We ran DD-PBE0 on HSE06 geometries on a selenium atom occupying an oxygen lattice site in IGZO (P2/m) (Ga and Zn ordered in rows, charge +3, spin 1/2, on the O site with 1 Ga and 3 In at a mean 2.15 Å, about C1 symmetry, nucleus: In with 6 O at 2.14 to 2.22 Å, 4.19 Å from the atom with the most spin) (remark: this charge is never the stable one) and found that its e²Qq/h of ¹¹⁵In is 130 MHz and its net spin within the atom's Voronoi cell is 0.008 electrons.
When a copper atom occupying an indium lattice site in c-indium oxide (charge 0, spin 1, on the In site with 6 O at a mean 2.18 Å, about S6 symmetry, nucleus: In with 6 O at 2.13 to 2.24 Å, 3.81 Å from the atom with the most spin, mean of 6 alike) is calculated with PBEsol on HSE06 geometries (remark: the sign means little, as η is near 1), the e²Qq/h of ¹¹⁵In is 111 MHz.